MnAl₃N₄ (space group P3m1); DFT (r2SCAN) (remark: the magnetic order is undecided); largest atom-resolved magnetic moment 3.12 Bohr magnetons; magnetisation μ0M 0.00 T; spin polarization ratio at the Fermi energy (absolute value) 0.00 %
Mn₄Al₉ (space group P6₃/mmc); DFT (r2SCAN) (remark: the magnetic order is undecided); largest atom-resolved magnetic moment 2.76 Bohr magnetons; magnetisation μ0M 0.00 T; spin polarization ratio at the Fermi energy (absolute value) 0.00 %; energy gain of the FM state over the most stable alternative spin configuration -19.4 meV per magnetic atom